Crystal	Symmetry	System	Method	Result
BaCa$_{2}$PAs	No. 99	ε$_{biax}$ = +0.8% in the (100) plane	SevenNet-l3i5 (machine-learned potential)	strain energy 0.699 meV atom⁻¹; half-trace of the in-plane stress tensor (compression negative) 0.376 GPa
Ba$_{2}$FeVO$_{6}$ (barium iron vanadium oxide)	No. 25	under uniaxial strain of -2.4% in the [100] direction	MACE-MPA-0 (machine-learned potential)	strain energy 5.398 meV atom⁻¹; axial stress under uniaxial loading (tensile positive) -4.465 GPa
ordered Ta$_{0.5}$Nb$_{0.5}$P	No. 44	ε$_{biax}$ = -1% in the (010) plane	DFT (PBEsol)	strain energy 3.586 meV atom⁻¹; half-trace of the in-plane stress tensor (compression negative) -3.474 GPa
Zn$_{3}$InAlO$_{6}$ (zinc indium aluminum oxide)	No. 160	under uniaxial strain of -0.75% in the [11-20] direction	SevenNet-0 (machine-learned potential)	strain energy 0.272 meV atom⁻¹; axial stress under uniaxial loading (tensile positive) -0.973 GPa